formula; method; remark; result
HfO₂ covered by RuW; r²SCAN; a learned potential made the glass; "work function of the parted electrode 4.33 eV; unrelaxed work of separation 2.35 J/m²"
Ta3Sc on amorphous HfO2; r²SCAN; a learned potential made the glass; "work function of the parted electrode 3.21 eV; unrelaxed work of separation 3.69 J/m²"
HfO₂ covered by Ti₃Ta; r²SCAN; a learned potential made the glass; "work function of the parted electrode 3.63 eV; unrelaxed work of separation 3.80 J/m²"
ZrO₂ covered by TaTc; r²SCAN; a learned potential made the glass; "work function of the parted electrode 4.19 eV; unrelaxed work of separation 3.28 J/m²"
HfSiO₄ covered by Sb₃Ti; r²SCAN; a learned potential made the glass; "work function of the parted electrode 4.36 eV; unrelaxed work of separation 0.238 J/m²"
ZrO₂ covered by Mg₃Hf; r²SCAN; a learned potential made the glass; work function of the parted electrode 3.46 eV
Al3Ir on amorphous Al2O3; r²SCAN; a learned potential made the glass; "work function of the parted electrode 4.12 eV; unrelaxed work of separation 1.71 J/m²"
HfSiO₄ covered by Y; r²SCAN; a learned potential made the glass; work function of the parted electrode 2.89 eV
HfO₂ covered by Ti₃Si; r²SCAN; a learned potential made the glass; "work function of the parted electrode 3.48 eV; unrelaxed work of separation 3.65 J/m²"
ZrO₂ covered by Hf₃Sr; r²SCAN; a learned potential made the glass; "work function of the parted electrode 2.79 eV; unrelaxed work of separation 3.22 J/m²"
Al₂O₃ covered by Nb₃Sc; r²SCAN; a learned potential made the glass; "work function of the parted electrode 3.18 eV; unrelaxed work of separation 3.71 J/m²"
ZrO₂ covered by MnTi; r²SCAN; a learned potential made the glass; "work function of the parted electrode 3.64 eV; unrelaxed work of separation 4.02 J/m²"